Computed values

Q: What does rVV10 give for ordered Ga2Te2.5Se0.5 in No. 8?
A: The highest zone-centre vibration of the computed cell is 227.4 cm⁻¹.

Task: estimate the PBEsol result for PbTiO3 in No. 74 (remark: doubtful).
Answer: highest zone-centre vibration of the computed cell 758.4 cm⁻¹

Q: What does r2SCAN give for CuAgCdGeTe4 in No. 82?
A: The highest zone-centre vibration of the computed cell is 218.4 cm⁻¹ and the energy of mixing from Cu2CdGeTe4 and Ag2CdGeTe4 in the I-42m structure is -0.504 meV/atom.

Q: What does PET-OMat-S (machine-learned potential) give for Ta5Ni in No. 2?
A: The highest zone-centre vibration of the computed cell is 185.7 cm⁻¹.